First-principles data

* w-aluminum nitride, N vacancy next to a substitutional B impurity at the Al site, net magnetization 1 μB (q = -2), 0 μB (q = -3), metastable geometry for q = -2: DD-r²SCAN (remark: it has rearranged away from the named sites; one charge is never the lowest (negative U); the same atoms are lower as another defect; such barriers missed their lab check, and real ones can be far lower) classical electron capture barrier at charge -2 from the configuration coordinate diagram 0.00 eV, activation barrier for capture of an electron at charge -2, Marcus model 0.00 eV
* 4H-silicon carbide, substitutional Mg impurity at the Si site next to a substitutional B impurity at the Si site, both on k sites of Si, spin moment 1 μB in charge state -2 and 0 μB in charge state -3, metastable in charge state -3: r2SCAN (remark: the pair isn't bound at some charges; such values missed their lab check) E(q = -2, Req of q = -3) − E(q = -2, Req of q = -2) 0.36 eV, Huang–Rhys factor for lattice relaxation after the charge-state change -3 → -2, evaluated in charge state -2 4.6, effective mode energy in charge state -2, one-dimensional -2/-3 configuration coordinate 68 meV, E(q = -3, Req of q = -2) − E(q = -3, Req of q = -3) 0.40 eV, Huang–Rhys factor for lattice relaxation after the charge-state change -2 → -3, evaluated in charge state -3 4.9, effective mode energy in charge state -3, one-dimensional -2/-3 configuration coordinate 75 meV